Simulation summary

Calculations on a freestanding (211)-oriented antipolar Pbca Hf0.5Zr0.5O2 thin film with a thickness of 5 cation layers (indexed on a 10.0 × 5.2 × 5.1 Å cell, Hf and Zr in alternate planes, with 4 × (O replaced by 2 F) on each face per 90 Å² cell) with one-shot HSE06 on r2SCAN+rVV10 orbitals and geometries (remark: not checked against measurements; the k-mesh can miss a band edge) yield an IE (higher-E_vac face) of 9.05 eV, an IE (lower-E_vac face) of 8.98 eV, a χ (face with higher E_vac) of 3.34 eV, an electron affinity (EA) on the lower-vacuum-level side of 3.27 eV and a calculated band gap E_g (counting any surface states) of 5.7 eV.

Calculations on a substrate-free HfO2 film with a thickness of 8 cation layers, cut parallel to the (101) plane of the polar Pca21 crystal (polar axis c, at -1.5% biaxial strain, bare) with one-shot HSE06 on r2SCAN+rVV10 orbitals and geometries (remark: this method missed its lab check; it may have no barrier to the lower form; only metastable; the k-mesh can miss a band edge) yield an ionization energy from the bulk VBM at the positive polar surface of 6.14 eV and an ionisation energy I from bulk E_v at the surface with negative bound charge of 9.01 eV.